MnFe2Co (I4/mmm) by PBEsol (remark: doubtful) → elastic constant C12 144.5 GPa, elastic constant C13 124.7 GPa, elastic constant C33 305.9 GPa, elastic constant C44 182.0 GPa, largest spin moment on one atom 2.243 μB, Poisson's ratio (Hill average) 0.203
VS2 (P42/mnm), [001]–[110] shear strain: +2.25% by PBEsol → density of states within about 0.2 eV of the Fermi level 0.813 states/eV per atom, energy relative to the unstrained cell 1.793 meV/atom, shear stress 1.574 GPa
Y4Hf3Si3O18 (Cm), on the lattice of Y4Hf3Ti3O18 by PBEsol (remark: doubtful) → mean electron mass 0.98 m_e
Mg2SnO4 (C2/m), +1.5% uniaxial deformation along [100] by MVS → mean electron mass 0.33 m_e
V4MoSi3 (Cmmm), at 2 GPa by MACE-MPA-0 (machine-learned potential) (remark: doubtful: it relaxed to a cell whose proportions differ from the given one's by over 8%) → volume 13.2 Å³/atom
CH6N4O4 (P21/c) by HSE06+D3 → shortest distance from O to its first shell of neighbours 1.249 Å, longest distance from O to its first shell of neighbours 1.255 Å
C5H8O3 (C2/c) by optB88-vdW → mean electron mass 3.39 m_e
TiTaPt2AlCu3 (Pmm2), -3% biaxial strain in (001), no Poisson relaxation by BLYP → density of states within about 0.2 eV of the Fermi level 0.622 states/eV per atom
TaVSi2As2 (P4mm) by N12-SX → calculated band gap 0.00 eV
Mg2PdCu3 (R-3m), on the lattice of Mg2NiCu3 by r2SCAN → calculated band gap 0.00 eV
TaWS3Se (R3m) by rev-vdW-DF2 → energy of formation -0.95 eV/atom
Ti2Ta2Cr2C3 (C2/m), in the Ti2Ta2Nb2C3 lattice by PBEsol → density of states within about 0.2 eV of the Fermi level 0.590 states/eV per atom